First-principles data

rev-vdW-DF2 gives the reaction Ru(PhEt)(chd)* → Ru(cyclo[C(CHCH3)CHCHCHCHCH])(chd)* + H* on Ru(0001) precovered with 5.0 H per nm² (1.59 nm² cell, PhEt: ethylbenzene, chd: 1,3-cyclohexadiene) (remark: this method missed its lab check on clean surfaces' barriers; the search may have missed a lower arrangement of the layer) a forward activation barrier from the adsorbed reactant of 0.32 eV and a change in transition-state energy from the clean surface, with both energies relative to the gas of 0.11 eV.
rev-vdW-DF2 predicts that Al(C2H5)2Cl(ads) → Al(C2H5)2(ads) + Cl(ads) on Al-terminated Al3Ti(110) (remark: this method missed its lab check; only an estimate, as no saddle converged; the top lies below the separated reactants or products) has a forward activation barrier from the adsorbed reactant of 0.00 eV and an apparent activation barrier, referenced to the gas-phase reactant of -1.27 eV.